First-principles data

IrNW2 (0001) surface [P-6m2] | r2SCAN | surface energy σ 2.33 J/m^2
FeHo7I12 [R-3] | r2SCAN+rVV10 (remark: 4f moments left out; the magnetic order is undecided) | maximum atomic magnetic moment μ_max 0.52 μB | spontaneous magnetization 0.02 T | energy of the lowest non-ferromagnetic order relative to the ferromagnetic state 0.0 meV per magnetic atom
GeHgSe [P21/m] | r2SCAN+rVV10 | average volume per atom 24.3 Å³/atom
O12Sb4Si3 [I-43d] | derived from HSE06, and from the study of self-trapping (r2SCAN+rVV10, with the carrier's self-interaction removed), with any spin-orbit correction | calculated band gap (including any spin-orbit correction) minus the self-trapped hole level depth 3.90 eV
MnO7V2 [Pa-3] | r2SCAN+U | formation energy -2.12 eV/atom
AlNaP2S6 [C2] | r2SCAN+rVV10 | density 2.44 g cm⁻³ | atomization energy per atom 3.79 eV/atom
K3Co2Se3F [Amm2] | r2SCAN+rVV10 | formation energy -1.05 eV/atom
CsPd9Sb4 [I4/mcm], spin-restricted | r2SCAN | shear elastic modulus 21.9 GPa | modulus of elasticity 61.9 GPa
AsB2P [I-42d] | r2SCAN | formation energy -0.29 eV/atom
InLaPt4 (100) surface [F-43m] | r2SCAN (remark: perhaps lowered by a distortion) | surface energy σ 1.19 J/m^2
Ag2Ga3Mg2NaS8 [Pc] | HSE06 | calculated smallest direct band-gap energy Eg,dir 2.94 eV | calculated Eg^SOC 2.92 eV | density 3.48 g cm⁻³ | energy relative to competing phases 10 meV atom⁻¹
Ca3B2N4 [R-3m] | r2SCAN | density 2.52 g cm⁻³ | energy relative to competing phases 9 meV atom⁻¹ | atomization energy per atom 5.55 eV/atom; vs lab value: Ca3B2N4 (β, cubic, Im-3m): density = 2.511 g/cm³ (calculated from X-ray cell)
LiN2O4Zr4 [P2/m] | r2SCAN | density 5.66 g cm⁻³ | energy relative to competing phases 153 meV atom⁻¹ | atomization energy per atom 6.76 eV/atom | electronic DOS g(EF) 0.22 per eV per atom
AlAu6Ta2 (001) surface [C2/m] | learned potential, on a structure that it relaxed and DFT didn't | MLIP adsorption energy of CO at the MLIP-relaxed geometry, without DFT relaxation -1.30 eV
Ca2GeS4Sr [P21/c] | r2SCAN | average volume per atom 24.3 Å³/atom
KP3Pa2 [P-3m1] | r2SCAN | B0 63 GPa